Relaxed structures from a DFT study of interstitial B at the Si core of the Frank partial of vacancy type in SiC (P63mc)

They can include metastable forms and reference structures, such as a clean host or a free molecule. Learned potentials proposed many of the starting structures, and made any amorphous part.

The defect in the dipole's cell (BC360Si360, charge -3), relaxed in r2SCAN:
721
Lattice="15.9459 -19.0004 0.0069 16.0182 19.0004 0.1043 0 0 12.3107" pbc="T T T"
C 15.936 -9.067 0.033
C 14.196 -6.48 0.045
Si 24.8 -8.037 0.065
C 19.476 -6.554 0.061
Si 15.981 -5.928 0.059
Si 21.232 -5.875 0.067
C 16.027 -4.058 0.085
C 21.237 -4.019 0.081
C 10.71 -3.705 0.059
Si 17.791 -3.438 0.085
Si 22.977 -3.351 0.092
Si 12.548 -3.335 0.089
C 17.862 -1.566 0.106
C 23.068 -1.504 0.129
Si 16.127 -0.936 0.124
Si 21.325 -0.927 0.124
C 16.12 0.928 0.137
Si 19.567 1.545 0.138
C 8.985 2.862 0.114
C 24.693 3.169 0.107
C 14.29 3.407 0.139
C 19.496 3.415 0.112
Si 26.533 3.487 0.11
Si 10.727 3.742 0.142
Si 21.264 3.964 0.104
Si 16.031 4.052 0.121
C 26.595 5.366 0.114
C 10.685 5.601 0.108
Si 7.112 5.742 0.064
C 21.28 5.836 0.089
C 16.008 5.924 0.103
Si 12.453 6.371 0.107
Si 17.772 6.562 0.095
C 7.125 7.651 0.064
C 12.466 8.247 0.091
C 17.769 8.453 0.082
Si 10.658 8.68 0.084
Si 15.994 9.069 0.084
C 10.663 10.56 0.069
C 12.688 -1.51 0.162
Si 10.978 -0.87 0.218
C 21.324 0.914 0.158
Si 14.386 1.548 0.172
C 11.038 0.918 0.274
Si 9.216 1.02 0.387
Si 6.35 0.228 1.223
C 8.002 -3.318 1.406
Si 4.464 -2.31 1.427
C 4.502 -0.363 1.357
C 16.784 -16.761 1.487
C 18.617 -14.205 1.528
C 13.23 -14.03 1.516
Si 15.028 -13.494 1.525
C 15.041 -11.565 1.548
C 9.722 -11.063 1.539
Si 13.287 -10.811 1.547
C 7.944 -8.378 1.509
Si 11.516 -8.138 1.544
C 6.169 -5.676 1.48
Si 7.972 -5.222 1.465
C 2.642 -2.911 1.46
Si 0.812 0.306 1.459
Si 27.237 0.465 1.518
C 6.349 2.285 1.481
Si 2.661 2.867 1.48
Si 20.401 -13.525 1.551
C 20.399 -11.591 1.575
Si 18.604 -11.002 1.565
C 18.597 -9.099 1.579
C 13.268 -8.917 1.56
C 23.925 -8.751 1.603
Si 16.829 -8.457 1.576
Si 22.118 -8.31 1.595
C 16.842 -6.567 1.596
C 22.117 -6.446 1.604
C 11.521 -6.256 1.556
Si 18.608 -5.94 1.602
Si 13.339 -5.827 1.586
Si 23.871 -5.72 1.612
C 18.637 -4.069 1.622
C 13.396 -3.979 1.624
C 23.845 -3.913 1.621
Si 15.179 -3.417 1.628
Si 20.388 -3.41 1.624
Si 9.817 -3.01 1.601
Si 25.491 -2.967 1.607
C 29.149 -3.002 1.624
C 20.454 -1.552 1.65
Si 24.195 -1.103 1.596
C 30.942 -0.327 1.595
C 25.29 0.416 1.569
C 27.363 2.535 1.581
Si 29.186 3.01 1.597
Si 8.031 3.303 1.628
Si 23.87 3.813 1.638
Si 18.641 4.049 1.649
C 8.027 5.215 1.615
C 23.925 5.667 1.63
C 13.368 5.836 1.648
C 18.638 5.925 1.634
Si 25.744 6.046 1.644
Si 9.772 6.093 1.639
Si 15.123 6.531 1.64
Si 20.417 6.498 1.627
C 9.795 7.977 1.625
Si 7.98 8.371 1.605
C 15.122 8.414 1.626
C 20.417 8.384 1.617
Si 23.988 8.733 1.624
Si 13.327 8.935 1.627
Si 18.657 9.069 1.619
C 13.32 10.83 1.614
C 18.646 10.966 1.607
Si 11.511 11.301 1.606
Si 22.203 11.417 1.605
Si 16.864 11.623 1.608
C 11.5 13.216 1.598
C 16.854 13.54 1.597
Si 13.241 14.061 1.611
Si 18.648 14.168 1.586
Si 15.001 16.731 1.59
C 15.269 -1.553 1.663
Si 13.545 -0.915 1.697
Si 18.711 -0.939 1.652
C 13.56 0.926 1.721
C 18.678 0.925 1.657
Si 16.949 1.559 1.671
C 11.674 3.319 1.69
C 16.889 3.436 1.66
C 22.085 3.357 1.66
Si 13.405 3.986 1.674
C 9.952 -1.18 1.787
Si 11.822 1.505 1.786
Si 22.172 1.5 1.786
C 8.767 -0.072 2.034
C 7.289 -0.561 2.602
Si 7.182 -2.508 2.899
Si 3.571 0.3 2.934
C 14.039 -16.702 3.034
Si 15.866 -16.108 3.032
Si 8.848 -7.844 3.047
C 8.836 -5.946 3.022
Si 5.317 -4.947 3.012
C 5.355 -3.008 2.973
C 1.74 -0.333 2.983
C 3.589 2.232 3.01
Si 5.4 2.903 3.03
C 15.91 -14.176 3.06
Si 17.707 -13.564 3.07
Si 12.376 -13.299 3.061
C 17.714 -11.64 3.097
C 12.38 -11.375 3.078
Si 15.939 -10.973 3.092
Si 21.261 -10.89 3.122
Si 10.635 -10.557 3.076
C 15.935 -9.073 3.109
C 21.251 -9.002 3.128
C 10.604 -8.664 3.079
Si 14.179 -8.361 3.103
Si 19.472 -8.439 3.123
Si 24.801 -8.045 3.147
C 19.479 -6.551 3.139
C 14.195 -6.483 3.123
C 24.805 -6.181 3.149
Si 15.981 -5.929 3.136
Si 21.236 -5.87 3.144
Si 10.662 -5.567 3.094
Si 26.525 -5.26 3.147
C 10.711 -3.704 3.137
C 26.49 -3.337 3.146
Si 28.172 -2.347 3.134
C 28.078 -0.294 3.113
Si 29.968 0.343 3.119
Si 24.43 1.258 3.064
Si 26.538 3.311 3.147
C 5.381 4.869 3.082
Si 7.112 5.741 3.142
C 7.125 7.65 3.142
C 10.665 10.557 3.147
C 21.305 10.844 3.145
C 15.979 10.966 3.15
Si 19.541 11.581 3.144
C 14.162 13.464 3.147
C 19.537 13.498 3.127
Si 15.939 14.176 3.136
C 15.924 16.097 3.127
Si 17.738 16.746 3.104
C 16.024 -4.059 3.163
C 21.247 -4.007 3.157
Si 17.788 -3.44 3.164
Si 12.548 -3.333 3.166
Si 22.989 -3.318 3.152
C 17.852 -1.568 3.186
C 12.688 -1.509 3.24
C 23.134 -1.426 3.153
Si 16.12 -0.935 3.202
Si 21.335 -0.913 3.184
C 16.105 0.929 3.213
C 21.194 0.909 3.232
Si 14.376 1.549 3.248
Si 19.496 1.546 3.212
C 8.986 2.862 3.191
C 24.695 3.091 3.151
C 14.285 3.408 3.216
C 19.474 3.42 3.191
Si 10.727 3.741 3.219
Si 21.238 3.985 3.189
Si 16.025 4.053 3.198
C 26.596 5.253 3.162
C 10.685 5.6 3.185
C 16.006 5.925 3.18
C 21.267 5.851 3.17
Si 23.069 6.33 3.166
Si 12.454 6.369 3.184
Si 17.769 6.565 3.172
C 12.467 8.244 3.169
C 23.07 8.209 3.161
C 17.768 8.455 3.16
Si 10.659 8.678 3.162
Si 21.319 8.953 3.156
Si 15.993 9.069 3.162
Si 14.181 11.539 3.153
Si 10.979 -0.869 3.295
C 11.04 0.918 3.352
Si 9.218 1.02 3.465
Si 6.351 0.227 4.3
C 4.506 -0.363 4.433
Si 7.972 -5.222 4.542
C 8.003 -3.318 4.483
C 2.644 -2.911 4.535
Si 4.466 -2.31 4.503
Si 0.798 0.311 4.529
C 16.782 -16.76 4.566
C 18.615 -14.205 4.605
C 13.227 -14.039 4.598
Si 15.025 -13.498 4.604
Si 20.4 -13.525 4.628
C 15.038 -11.57 4.626
C 9.725 -11.093 4.606
Si 18.604 -11.002 4.641
Si 13.282 -10.822 4.622
C 13.267 -8.924 4.634
C 7.947 -8.383 4.585
Si 11.517 -8.137 4.62
C 11.522 -6.256 4.633
C 6.17 -5.677 4.557
C 6.35 2.285 4.559
Si 2.66 2.865 4.558
C 20.398 -11.592 4.653
C 18.597 -9.099 4.656
C 23.924 -8.755 4.682
Si 16.829 -8.459 4.652
Si 22.119 -8.31 4.672
C 16.842 -6.568 4.672
C 22.118 -6.444 4.681
Si 18.608 -5.94 4.679
Si 13.34 -5.826 4.662
Si 23.869 -5.712 4.684
C 18.638 -4.069 4.698
C 13.396 -3.978 4.701
C 23.84 -3.897 4.689
Si 15.178 -3.416 4.706
Si 20.39 -3.41 4.697
Si 9.818 -3.01 4.679
Si 25.489 -2.958 4.687
C 29.122 -2.95 4.678
C 15.266 -1.552 4.742
C 20.465 -1.557 4.711
Si 24.202 -1.08 4.687
Si 18.712 -0.938 4.723
C 30.904 -0.318 4.66
C 25.236 0.473 4.664
Si 27.174 0.508 4.672
C 18.636 0.923 4.736
C 27.364 2.512 4.687
Si 29.185 3.008 4.686
Si 8.031 3.303 4.706
C 16.878 3.437 4.739
C 22.075 3.357 4.718
Si 23.871 3.773 4.698
Si 18.628 4.053 4.726
C 8.027 5.215 4.693
C 23.926 5.639 4.697
C 13.368 5.836 4.727
C 18.632 5.929 4.713
Si 25.75 5.996 4.702
Si 9.773 6.093 4.717
Si 15.123 6.53 4.719
Si 20.409 6.505 4.706
C 9.796 7.976 4.703
Si 7.98 8.369 4.683
C 15.122 8.414 4.704
C 20.413 8.389 4.696
Si 23.991 8.726 4.697
Si 13.328 8.933 4.704
Si 18.654 9.071 4.697
C 13.32 10.826 4.69
C 18.645 10.966 4.685
Si 11.513 11.298 4.686
Si 22.204 11.414 4.682
Si 16.864 11.624 4.685
C 11.501 13.21 4.68
C 16.856 13.539 4.672
Si 13.231 14.079 4.677
Si 18.649 14.168 4.662
Si 14.986 16.742 4.66
Si 13.543 -0.914 4.776
C 13.559 0.927 4.803
Si 22.134 1.485 4.759
Si 16.924 1.559 4.752
C 11.674 3.319 4.769
Si 13.404 3.986 4.754
C 9.953 -1.179 4.865
Si 11.821 1.506 4.865
C 8.768 -0.071 5.112
C 7.29 -0.561 5.68
C 5.355 -3.008 6.05
Si 7.183 -2.508 5.977
C 1.74 -0.333 6.049
Si 3.572 0.3 6.004
C 14.038 -16.702 6.12
Si 15.867 -16.109 6.114
C 15.91 -14.176 6.138
Si 17.707 -13.564 6.148
Si 12.375 -13.3 6.142
Si 10.634 -10.556 6.142
C 10.604 -8.663 6.15
Si 8.848 -7.844 6.122
C 8.836 -5.945 6.099
Si 5.317 -4.947 6.089
C 3.589 2.232 6.087
Si 5.4 2.903 6.107
C 17.714 -11.64 6.174
C 12.379 -11.375 6.158
Si 15.939 -10.973 6.169
Si 21.261 -10.89 6.2
C 15.935 -9.073 6.185
C 21.251 -9.002 6.205
Si 14.179 -8.361 6.177
Si 19.472 -8.439 6.2
Si 24.801 -8.045 6.221
C 19.479 -6.551 6.216
C 14.195 -6.483 6.198
C 24.805 -6.18 6.22
Si 15.98 -5.929 6.212
Si 21.236 -5.869 6.221
Si 10.662 -5.567 6.171
Si 26.524 -5.259 6.226
C 16.024 -4.059 6.24
C 21.246 -4.007 6.232
C 10.711 -3.704 6.215
Si 17.787 -3.44 6.24
Si 12.548 -3.333 6.244
Si 22.988 -3.316 6.226
C 26.488 -3.336 6.226
Si 28.171 -2.347 6.222
C 23.132 -1.424 6.228
Si 21.33 -0.911 6.242
C 28.073 -0.293 6.233
Si 29.965 0.343 6.213
C 21.17 0.908 6.247
Si 24.388 1.257 6.249
C 24.691 3.09 6.233
Si 26.533 3.307 6.234
Si 21.235 3.986 6.246
C 5.381 4.87 6.159
C 26.594 5.252 6.239
Si 7.112 5.741 6.22
C 21.266 5.852 6.242
Si 23.068 6.329 6.231
C 7.125 7.65 6.22
C 12.467 8.244 6.247
C 23.07 8.209 6.232
C 17.768 8.456 6.239
Si 10.659 8.678 6.24
Si 21.319 8.953 6.233
Si 15.993 9.069 6.24
C 10.665 10.557 6.226
C 21.305 10.844 6.223
C 15.98 10.966 6.226
Si 14.181 11.538 6.222
Si 19.541 11.581 6.221
C 14.163 13.463 6.208
C 19.537 13.498 6.204
Si 15.939 14.176 6.206
C 15.923 16.097 6.19
Si 17.738 16.746 6.176
C 17.851 -1.569 6.259
C 12.689 -1.508 6.319
Si 16.119 -0.934 6.28
C 16.103 0.929 6.303
Si 14.376 1.549 6.333
Si 19.483 1.547 6.265
C 8.986 2.862 6.27
C 14.285 3.408 6.297
C 19.471 3.421 6.261
Si 10.728 3.741 6.298
Si 16.024 4.053 6.28
C 10.686 5.6 6.264
C 16.006 5.925 6.261
Si 12.455 6.369 6.263
Si 17.769 6.565 6.252
Si 10.979 -0.869 6.374
C 11.04 0.919 6.432
Si 9.218 1.02 6.544
Si 6.35 0.228 7.376
C 4.502 -0.363 7.509
C 16.785 -16.762 7.646
C 6.169 -5.675 7.635
Si 7.972 -5.222 7.62
C 8.002 -3.318 7.561
C 2.642 -2.911 7.61
Si 4.464 -2.31 7.579
Si 0.812 0.305 7.599
C 6.35 2.284 7.636
Si 2.661 2.866 7.635
C 18.617 -14.205 7.681
C 13.23 -14.03 7.68
Si 15.028 -13.494 7.682
Si 20.401 -13.525 7.706
C 15.041 -11.565 7.704
C 20.399 -11.591 7.731
C 9.721 -11.062 7.674
Si 18.604 -11.002 7.718
Si 13.287 -10.811 7.696
C 18.597 -9.099 7.733
C 13.268 -8.917 7.708
Si 16.829 -8.457 7.728
C 7.944 -8.378 7.661
Si 22.118 -8.31 7.749
Si 11.515 -8.138 7.695
C 16.842 -6.567 7.748
C 11.521 -6.256 7.71
Si 13.339 -5.827 7.739
C 29.149 -3.002 7.73
C 30.942 -0.328 7.723
Si 22.162 1.495 7.689
C 16.854 13.54 7.747
Si 13.241 14.061 7.742
Si 18.648 14.168 7.739
Si 15 16.73 7.729
C 23.925 -8.751 7.76
C 22.117 -6.445 7.758
Si 18.608 -5.94 7.757
Si 23.871 -5.718 7.756
C 18.636 -4.07 7.775
C 13.396 -3.979 7.779
C 23.843 -3.91 7.756
Si 15.18 -3.416 7.785
Si 20.386 -3.411 7.771
Si 9.817 -3.01 7.757
Si 25.487 -2.96 7.766
C 15.27 -1.553 7.822
C 20.45 -1.554 7.773
Si 24.187 -1.092 7.779
Si 18.708 -0.938 7.794
C 25.278 0.426 7.768
Si 27.226 0.466 7.831
C 18.665 0.924 7.819
Si 16.942 1.56 7.837
C 27.362 2.535 7.792
Si 29.184 3.01 7.774
Si 8.031 3.303 7.784
C 11.674 3.319 7.848
C 16.887 3.436 7.819
C 22.079 3.358 7.772
Si 23.865 3.808 7.755
Si 13.405 3.986 7.834
Si 18.638 4.05 7.804
C 8.027 5.215 7.771
C 23.924 5.665 7.764
C 13.368 5.836 7.806
C 18.638 5.926 7.792
Si 25.742 6.046 7.759
Si 9.772 6.093 7.795
Si 15.123 6.531 7.798
Si 20.417 6.499 7.785
C 9.796 7.976 7.781
Si 7.98 8.371 7.761
C 15.122 8.414 7.783
C 20.417 8.385 7.775
Si 23.988 8.733 7.77
Si 13.327 8.935 7.782
Si 18.657 9.069 7.776
C 13.32 10.83 7.766
C 18.646 10.966 7.763
Si 11.511 11.301 7.765
Si 22.203 11.417 7.76
Si 16.864 11.623 7.762
C 11.5 13.216 7.761
C 9.952 -1.179 7.943
Si 13.545 -0.915 7.856
C 13.561 0.926 7.886
Si 11.822 1.505 7.946
C 8.767 -0.072 8.19
C 7.287 -0.562 8.757
C 5.353 -3.008 9.127
Si 7.181 -2.509 9.054
C 1.742 -0.335 9.129
Si 3.571 0.299 9.084
C 14.033 -16.713 9.202
Si 15.864 -16.11 9.195
C 15.913 -14.173 9.216
Si 17.709 -13.564 9.223
Si 12.391 -13.257 9.217
C 12.391 -11.345 9.235
Si 15.944 -10.965 9.245
Si 10.635 -10.551 9.221
C 10.602 -8.66 9.229
Si 8.847 -7.843 9.2
C 8.835 -5.945 9.177
Si 10.662 -5.567 9.248
Si 5.315 -4.947 9.166
C 3.59 2.232 9.164
Si 5.4 2.903 9.184
C 5.381 4.87 9.237
C 17.716 -11.639 9.251
Si 21.261 -10.888 9.278
C 15.936 -9.067 9.261
C 21.252 -8.998 9.285
Si 14.179 -8.358 9.254
Si 19.471 -8.44 9.278
Si 24.8 -8.037 9.303
C 19.476 -6.554 9.294
C 14.196 -6.48 9.276
C 24.803 -6.167 9.302
Si 15.981 -5.928 9.29
Si 21.232 -5.874 9.298
Si 26.523 -5.245 9.309
C 16.027 -4.058 9.318
C 21.236 -4.018 9.308
C 10.71 -3.704 9.292
Si 17.791 -3.439 9.319
Si 12.548 -3.334 9.322
Si 22.975 -3.348 9.286
C 26.494 -3.31 9.31
Si 28.234 -2.409 9.276
C 17.861 -1.567 9.341
C 23.064 -1.501 9.256
Si 21.319 -0.925 9.298
C 28.243 -0.48 9.309
Si 30.021 0.306 9.281
C 21.297 0.914 9.303
Si 19.554 1.545 9.331
C 8.985 2.862 9.347
C 24.693 3.174 9.281
C 19.492 3.417 9.339
Si 26.531 3.49 9.268
Si 21.26 3.966 9.325
C 26.594 5.369 9.286
C 10.685 5.601 9.341
Si 7.112 5.742 9.297
C 21.278 5.838 9.324
C 16.008 5.924 9.339
Si 23.075 6.332 9.311
Si 12.454 6.371 9.341
Si 17.772 6.563 9.331
C 7.125 7.651 9.297
C 12.466 8.247 9.324
C 23.074 8.211 9.312
C 17.769 8.454 9.317
Si 10.658 8.68 9.318
Si 21.321 8.953 9.311
Si 15.994 9.069 9.318
C 10.663 10.559 9.303
C 21.306 10.844 9.301
C 15.981 10.966 9.304
Si 14.182 11.538 9.302
Si 19.541 11.582 9.299
C 14.164 13.462 9.288
C 19.535 13.498 9.281
Si 15.94 14.173 9.285
C 15.927 16.092 9.27
Si 17.739 16.745 9.253
C 12.688 -1.51 9.397
Si 16.126 -0.936 9.36
C 16.119 0.928 9.384
Si 24.877 1.335 9.36
Si 14.385 1.548 9.413
C 14.29 3.407 9.375
Si 10.727 3.742 9.376
Si 16.03 4.052 9.358
Si 10.978 -0.87 9.452
C 11.038 0.918 9.51
Si 9.217 1.02 9.621
Si 6.35 0.226 10.455
C 8.002 -3.318 10.639
C 4.502 -0.364 10.588
C 16.789 -16.764 10.721
C 7.944 -8.377 10.74
C 6.168 -5.675 10.713
Si 7.971 -5.222 10.697
C 2.641 -2.911 10.691
Si 4.464 -2.31 10.658
Si 0.821 0.305 10.684
C 6.349 2.285 10.714
Si 2.663 2.865 10.713
C 18.616 -14.204 10.76
C 13.258 -13.977 10.753
Si 15.043 -13.47 10.759
Si 20.4 -13.524 10.783
C 20.399 -11.591 10.808
C 15.053 -11.548 10.782
C 9.723 -11.06 10.762
Si 18.604 -11.002 10.797
Si 13.294 -10.801 10.777
C 18.596 -9.1 10.812
C 13.27 -8.91 10.789
C 23.925 -8.75 10.837
Si 16.828 -8.456 10.808
Si 22.122 -8.302 10.827
Si 11.515 -8.136 10.775
C 16.842 -6.566 10.827
C 22.125 -6.43 10.837
C 11.521 -6.256 10.788
Si 18.608 -5.939 10.835
Si 13.34 -5.828 10.818
Si 23.881 -5.683 10.839
C 23.859 -3.85 10.843
Si 9.817 -3.011 10.834
C 29.159 -3.01 10.832
Si 25.504 -2.843 10.841
Si 23.919 -1.06 10.846
C 30.961 -0.335 10.815
B 27.838 -0.16 10.827
C 23.847 0.757 10.844
Si 26.633 1.264 10.824
C 27.361 2.947 10.841
Si 29.209 3.073 10.84
C 8.026 5.215 10.848
Si 7.979 8.372 10.838
C 13.321 10.83 10.845
C 18.647 10.965 10.84
Si 11.512 11.301 10.841
Si 22.203 11.417 10.838
Si 16.864 11.623 10.84
C 11.504 13.212 10.834
C 16.853 13.539 10.827
Si 13.247 14.058 10.832
Si 18.647 14.168 10.818
Si 15.008 16.722 10.815
C 18.64 -4.067 10.854
C 13.397 -3.979 10.856
Si 15.18 -3.417 10.862
Si 20.394 -3.409 10.853
C 15.27 -1.554 10.898
C 20.476 -1.544 10.867
Si 13.545 -0.916 10.932
Si 18.726 -0.939 10.879
C 18.719 0.927 10.895
Si 22.14 1.455 10.874
Si 16.972 1.558 10.911
Si 8.03 3.303 10.861
C 11.675 3.319 10.925
C 22.105 3.319 10.868
C 16.897 3.434 10.895
Si 23.881 3.806 10.852
Si 13.405 3.987 10.91
Si 18.648 4.044 10.882
C 23.928 5.661 10.854
C 13.368 5.837 10.882
C 18.642 5.922 10.869
Si 9.772 6.094 10.873
Si 25.748 6.051 10.857
Si 15.124 6.531 10.875
Si 20.421 6.495 10.861
C 9.795 7.977 10.858
C 15.122 8.414 10.86
C 20.419 8.382 10.852
Si 23.989 8.735 10.853
Si 13.328 8.936 10.86
Si 18.658 9.068 10.853
C 9.951 -1.18 11.02
C 13.56 0.925 10.96
Si 11.822 1.505 11.021
C 8.766 -0.073 11.267
C 7.287 -0.562 11.835
Si 7.181 -2.509 12.132
Si 5.315 -4.947 12.245
C 5.353 -3.008 12.206
C 1.743 -0.335 12.214
Si 3.571 0.3 12.164
C 3.59 2.232 12.243
C 14.032 -16.712 12.261
Si 15.864 -16.109 12.261
C 15.913 -14.173 12.293
Si 17.709 -13.564 12.304
Si 12.391 -13.257 12.297
C 17.717 -11.639 12.331
C 12.391 -11.346 12.312
Si 15.944 -10.965 12.327
Si 10.635 -10.551 12.307
C 10.602 -8.66 12.31
Si 14.179 -8.358 12.336
Si 8.847 -7.843 12.28
C 8.835 -5.945 12.255
Si 10.662 -5.567 12.327
C 28.241 -0.48 12.345
Si 24.901 1.335 12.296
Si 5.399 2.903 12.263
C 5.381 4.87 12.315
Si 17.739 16.745 12.338
Si 21.261 -10.888 12.354
C 21.252 -8.998 12.359
Si 19.471 -8.44 12.356
C 24.803 -6.168 12.376
Si 26.523 -5.246 12.372
C 26.494 -3.312 12.371
Si 28.234 -2.409 12.39
Si 30.02 0.308 12.36
Si 23.076 6.333 12.397
C 23.074 8.212 12.393
Si 21.321 8.953 12.389
C 21.306 10.844 12.378
C 15.981 10.966 12.383
Si 14.182 11.538 12.384
Si 19.541 11.582 12.377
C 14.164 13.462 12.377
C 19.535 13.498 12.36
Si 15.94 14.173 12.368
C 15.927 16.093 12.358
